First-principles data

At the DD-PBE0 on HSE06 geometries level, a v$_\text{P}$ center in zincblende indium phosphide (charge +2, spin 1/2, about C3v symmetry, nucleus: P with 4 In at 2.55 to 2.56 Å, 6.27 Å from the atom with the most spin, mean of 6 alike) (remark: this charge is never the stable one; the isotropic part lacks core polarization) shows an isotropic ³¹P hyperfine coupling constant of 12.1 MHz and a ³¹P dipolar HFC A$_{dip}$ (A∥ = A$_{iso}$ + 2A_dip) of 1.11 MHz.